a-InGaZnO₄ (cooling rate 270 K/ps), Ga atom (bonded to 4 O; to 5 O without the defect; 3.21 Å from the defect) at interstitial H (charge -1; as a hydroxyl; nearest metals Ga at 2.6 Å, Zn at 2.6 Å, Ga at 2.7 Å, Zn at 2.7 Å and In at 3.0 Å) by HSE06 on r2SCAN geometries (remark: such values missed their lab check; a learned potential made the glass; it may ionize in a larger cell; metals trap two of the electrons, and in HSE06 such forms are almost never as stable as charge +1; includes a lasting rearrangement of the glass) => gallium-71 quadrupolar coupling C_Q 24.8 MHz
amorphous In-Ga-Zn oxide (In:Ga:Zn = 1:4:1), Ga atom (bonded to 4 O; 3.37 Å from the defect) at interstitial H (charge +1; as a hydroxyl; nearest metals Ga at 2.5 Å, In at 2.7 Å, Ga at 2.8 Å, In at 3.1 Å and Ga at 3.2 Å) by HSE06 on r2SCAN geometries (remark: such values missed their lab check; a learned potential made the glass) => gallium-71 quadrupolar coupling C_Q 12.3 MHz
amorphous Ga2O3, Ga atom (bonded to 5 O at 1.90 to 2.07 Å), defect-free, quenched sample 1 by r2SCAN with semicore states (remark: such values missed their lab check; a learned potential made the glass) => gallium-71 quadrupolar coupling C_Q 6.9 MHz
amorphous Ga-Zn oxide (Ga:Zn = 5:1), Ga atom (bonded to 4 O; 3.69 Å from the defect) at an O vacancy holding two H (charge 0; as two H on metals; the missing O was bonded to 3 Ga; nearest metals Ga at 1.6 Å, Ga at 2.0 Å, Ga at 2.1 Å, Ga at 3.5 Å and Ga at 3.5 Å) by HSE06 on r2SCAN geometries (remark: such values missed their lab check; a learned potential made the glass) => gallium-71 quadrupolar coupling C_Q 28.4 MHz
amorphous In-Ga-Zn oxide (In:Ga:Zn = 1:2:1), Ga atom (bonded to 5 O at 1.83 to 2.08 Å), defect-free, quenched sample 1 by HSE06 on r2SCAN geometries (remark: such values missed their lab check; a learned potential made the glass) => gallium-71 quadrupolar coupling C_Q -18.3 MHz
amorphous Ga-Zn oxide (Ga:Zn = 2:1), Ga atom (bonded to 4 O; 3.02 Å from the defect) at interstitial H (charge -1; as a hydroxyl; nearest metals Ga at 2.4 Å, Zn at 2.4 Å, Ga at 2.7 Å, Ga at 2.9 Å and Ga at 2.9 Å) by LAK on r2SCAN geometries (remark: such values missed their lab check; a learned potential made the glass; metals trap two of the electrons, and in HSE06 such forms are almost never as stable as charge +1; includes a lasting rearrangement of the glass) => gallium-71 quadrupolar coupling C_Q 10.6 MHz
amorphous ternary oxide containing gallium and zinc in a mole ratio of 1 to 2, Ga atom (bonded to 4 O; 3.54 Å from the defect) at an O vacancy (charge +2; the missing O was bonded to 2 Ga and 2 Zn; nearest metals Ga at 2.1 Å, Zn at 2.4 Å, Zn at 2.8 Å, Ga at 3.0 Å and Zn at 3.4 Å) by HSE06 on r2SCAN geometries (remark: such values missed their lab check; a learned potential made the glass; includes a lasting rearrangement of the glass) => gallium-71 quadrupolar coupling C_Q 18.8 MHz
amorphous In-Ga-Zn oxide (In:Ga:Zn = 2:1:1), Ga atom (bonded to 4 O; 3.54 Å from the defect) at interstitial H (charge +1; as a hydroxyl; nearest metals In at 2.4 Å, In at 2.5 Å, Ga at 2.6 Å, In at 2.8 Å and In at 3.0 Å) by LAK on r2SCAN geometries (remark: such values missed their lab check; a learned potential made the glass) => gallium-71 quadrupolar coupling C_Q 16.5 MHz
amorphous oxide with a metal composition of In:Ga:Zn = 1:1:2, Ga atom (bonded to 4 O; 3.63 Å from the defect) at an O vacancy holding one H (charge +1; as H on metal; the missing O was bonded to 1 In, 1 Ga and 2 Zn; nearest metals Zn at 2.0 Å, Zn at 2.0 Å, In at 2.2 Å, Ga at 2.5 Å and Zn at 3.4 Å) by HSE06 on r2SCAN geometries (remark: such values missed their lab check; a learned potential made the glass) => gallium-71 quadrupolar coupling C_Q 11.4 MHz
amorphous ternary oxide containing indium and gallium in a mole ratio of 3 to 1, Ga atom (bonded to 4 O at 1.80 to 1.92 Å) (the lower in coupling of 2 such), pristine structure from quench run 3 by r2SCAN with semicore states (remark: such values missed their lab check; a learned potential made the glass) => gallium-71 quadrupolar coupling C_Q -27.2 MHz
amorphous oxide with a metal composition of In:Ga:Zn = 3:1:2, Ga atom (bonded to 4 O at 1.82 to 1.87 Å) (the lower in coupling of 2 such), pristine structure from quench run 1 by LAK on r2SCAN geometries (remark: such values missed their lab check; a learned potential made the glass) => gallium-71 quadrupolar coupling C_Q 10.1 MHz
amorphous ternary oxide containing indium and gallium in a mole ratio of 1 to 1, Ga atom (bonded to 4 O; 3.51 Å from the defect) at an O vacancy holding one H (charge -1; as H on metal; the missing O was bonded to 2 In and 1 Ga; nearest metals Ga at 1.7 Å, In at 2.3 Å, In at 2.4 Å, Ga at 3.1 Å and In at 3.2 Å) by LAK on r2SCAN geometries (remark: such values missed their lab check; a learned potential made the glass; metals trap two of the electrons, and in HSE06 such forms are almost never as stable as charge +1) => gallium-71 quadrupolar coupling C_Q -19.3 MHz
amorphous oxide with a metal composition of In:Ga:Zn = 1:3:2, Ga atom (bonded to 4 O at 1.77 to 1.89 Å), pristine structure from quench run 5 by HSE06 on r2SCAN geometries (remark: such values missed their lab check; a learned potential made the glass) => gallium-71 quadrupolar coupling C_Q -21.1 MHz
amorphous ternary oxide containing indium and gallium in a mole ratio of 1 to 5, Ga atom (bonded to 5 O; 3.87 Å from the defect) at interstitial H (charge -1; as H on metal; nearest metals Ga at 1.5 Å, Ga at 2.5 Å, In at 2.5 Å, Ga at 3.0 Å and Ga at 3.2 Å) by r2SCAN meta-GGA (remark: such values missed their lab check; a learned potential made the glass; usually not the lowest form at this charge; includes a lasting rearrangement of the glass) => gallium-71 quadrupolar coupling C_Q -21.9 MHz, ηQ 0.80
amorphous In-Ga-Zn oxide (In:Ga:Zn = 2:3:1), Ga atom (bonded to 5 O; 2.78 Å from the defect) at interstitial H (charge +1; as a hydroxyl; nearest metals Ga at 2.4 Å, Ga at 2.5 Å, Ga at 2.8 Å, Ga at 2.8 Å and In at 3.2 Å) by HSE06 on r2SCAN geometries (remark: such values missed their lab check; a learned potential made the glass) => gallium-71 quadrupolar coupling C_Q 13.9 MHz
amorphous In-Ga-Zn oxide (In:Ga:Zn = 2:2:1), Ga atom (bonded to 4 O at 1.85 to 1.90 Å) (the higher in coupling of 2 such), defect-free, quenched sample 7 by r2SCAN with semicore states (remark: such values missed their lab check; a learned potential made the glass) => gallium-71 quadrupolar coupling C_Q 14.3 MHz
amorphous ternary oxide containing indium and gallium in a mole ratio of 1 to 2, Ga atom (bonded to 5 O at 1.88 to 2.07 Å), pristine structure from quench run 1 by HSE06 on r2SCAN geometries (remark: such values missed their lab check; a learned potential made the glass) => gallium-71 quadrupolar coupling C_Q 24.4 MHz
amorphous ternary oxide containing gallium and zinc in a mole ratio of 1 to 1, Ga atom (bonded to 5 O at 1.88 to 2.09 Å), pristine structure from quench run 1 by LAK on r2SCAN geometries (remark: such values missed their lab check; a learned potential made the glass) => gallium-71 quadrupolar coupling C_Q -22.8 MHz